Calculated properties

RPA+rSE@PBEsol//r2SCAN+rVV10 gives SiH$_4$ adsorbed on hydroxylated α-cristobalite SiO$_2$(101) with 4.9 single Si–OH groups per nm² (molecularly adsorbed at 0.61 per nm²) (remark: not checked against measurements) an adsorption energy (negative if bound) of -0.20 eV.

rev-vdW-DF2//r2SCAN+rVV10 gives adsorbed SiH$_3$ on hydroxylated alpha-Al$_2$O$_3$(0001), 15.3 bridging OH/nm² (molecularly adsorbed at 0.73 per nm²) (remark: not checked against measurements) an adsorption energy (negative if bound) of -0.28 eV.

RPA+rSE@PBEsol//r2SCAN+rVV10 gives acetylacetone (enol) adsorbed on bare monoclinic HfO2(-111) (molecularly adsorbed at 0.76 per nm²) (remark: not checked against measurements; at best metastable, as a reacted form is lower in r2SCAN+rVV10) an adsorption energy (negative if bound) of -2.24 eV.

HSE06-D3//r2SCAN+rVV10 gives HexSH adsorbed on Si(100)-(2×1), with one Cl on each dimer atom (molecularly adsorbed at 0.85 per nm²) (remark: not checked against measurements) an adsorption energy (negative if bound) of -0.51 eV.